Simulation summary

RaB2PbO6 [R-3], Si substituting for B, 1 in 8 by DD-PBE0 => calculated widest gap near the Fermi level 2.218 eV, calculated gap between filled and empty levels 2.014 eV, net spin moment of the cell 1 μB, largest spin moment on one atom 0.194 μB